First-principles data

An O atom (bonded to 2 In and 2 Zn; 3.89 Å from the defect) at an O vacancy holding one H (charge +1; as H on metal; the missing O was bonded to 3 In and 1 Zn; nearest metals In at 2.1 Å, In at 2.2 Å, In at 2.5 Å, Zn at 2.7 Å and In at 3.6 Å) in amorphous In-Zn-O with In:Zn = 2:1 was studied in r2SCAN (remark: such values missed their lab check; a learned potential made the glass; includes a lasting rearrangement of the glass), where its ¹⁷O NMR quadrupolar coupling parameter C_Q equals -1.05 MHz and its electric field gradient asymmetry parameter equals 0.29.

Within DD-r2SCAN, a native oxygen interstitial complexed with hafnium incorporated on the gallium sublattice in monoclinic Ga2O3 (in its lowest form at each charge) (remark: not checked against measurements) is found to have a relaxation volume ΔV_rel of the +1 charge state, Fermi energy at the valence band edge of 14.7 Å^3, a relaxation volume at charge +1, Fermi level at the bottom of the conduction band of 21.8 Å^3, a strain derivative of the defect formation energy, dE_f/dε, for biaxial tension in the (001) plane, q = +1, E_F at the VBM of -222 meV/% and a strain coefficient of the formation energy for uniaxial stress along [100], tension positive, charge state q = +1, E_F = VBM of -28 meV/%.

Within r2SCAN, an In atom (neighbours O at 2.10, 2.19, 2.20, 2.21 and 2.28 Å; H at 2.01 Å; nearest metal Zn at 3.17 Å; 2.01 Å from the defect) at an O vacancy holding one H (charge 0; as H on metal; the missing O was bonded to 3 In and 1 Zn; nearest metals In at 2.0 Å, In at 2.1 Å, In at 2.4 Å, Zn at 2.5 Å and Zn at 3.5 Å) in amorphous indium gallium zinc oxide with an atomic ratio of In:Ga:Zn = 2:1:1 (remark: not checked against measurements; a learned potential made the glass; it may ionize in a larger cell; this method's Ga and In couplings were 30 to 70% too small in two measured radicals; the isotropic part lacks core polarization; this form is never the stable one in HSE06) is found to have a ¹¹⁵In isotropic hyperfine coupling constant of 647 MHz, a ¹¹⁵In A-tensor principal value (smallest by absolute value) of 622 MHz, a ¹¹⁵In hyperfine coupling tensor principal component (intermediate in magnitude) of 625 MHz and a strongest principal hyperfine coupling to the indium-115 nucleus of 695 MHz.

Within rev-vdW-DF2//r2SCAN+rVV10, the reaction O(surface) + H2S(g) → S(surface) + H2O(g) on initially bare tetragonal SrTiO3(001), SrO-ended, after replacing 9.9 O per nm² by S (1.21 nm² cell) (remark: not checked against measurements; the slab may be too thin; this coverage is unstable against its neighbours, or a lower structure was missed) is found to have a mean reaction energy between zero coverage and this coverage of 0.15 eV and a mean ΔE_rxn from 7.4 nm⁻² up to this coverage of 1.19 eV.

An O vacancy (charge -2; 5.6 Å into the amorphous Hf0.5Zr0.5O2 from the interface; nearest its centre are Zr at 1.9 Å, Zr at 2.1 Å and O at 2.2 Å) in a stack of amorphous SiO2 capped with amorphous Hf0.5Zr0.5O2 was studied in PBEsol on HSE06 geometries (remark: atoms' shifts narrowly missed their lab check; one small model of the interface; includes a wider rearrangement of the stack), where its defect-induced chemical shift of the oxygen 1s binding energy (initial state, one atom, higher-valued of 2 environments at 3.6 Å from the defect centre) equals -0.10 eV, its initial-state shift in the 1s binding energy of one oxygen atom caused by the defect centered 3.8 Å away equals -0.34 eV, its initial-state shift in the 4f binding energy of one hafnium atom caused by the defect centered 3.8 Å away equals -0.14 eV, its initial-state shift in the 1s binding energy of one oxygen atom caused by the defect centered 3.9 Å away equals -0.33 eV and its initial-state shift in the 3d binding energy of one zirconium atom caused by the defect centered 3.9 Å away equals -1.11 eV.

Within r2SCAN + one-dimensional multiphonon theory with HSE06 coupling, N on O's site in anatase TiO2 (I41/amd) (net spin 2 μB at charge +3 and 1 μB at charge +2, in a metastable form at charge +3) (remark: one charge is never the lowest (negative U); a lower electronic state was found; one vibration describes it poorly; other routes probably dominate; depends on where the coupling is taken; such values missed their lab check badly, and real capture can be far faster) is found to have an electron capture cross section by direct multiphonon emission at 300 K for the defect in charge state +3 of 6.1e-17 cm².

Within DD-r2SCAN, Re on Cd's site in zinc-blende CdTe (F-43m) (net spin 4 μB at charge +1 and 5 μB at charge 0, in a metastable form at charge +1) is found to have a (+/0) charge transition level above the VBM of 0.70 eV and a (+/0) charge transition level below the CBM of 1.10 eV.

near-interface H interstitial in the o-Hf0.5Zr0.5O2(100)/a-Al2O3 stack (0.1 Å into the amorphous Al2O3 from interface 1, bonded to 1 O at charge +1, bonded to 2 Al at charge -1) was studied in r2SCAN (remark: one site in one model; the H stays a proton, with its electrons on the stack's own atoms; its depth differs with its charge; the same calculation in HSE06 missed its lab check), where its U_eff (q = 0) equals -2.20 eV.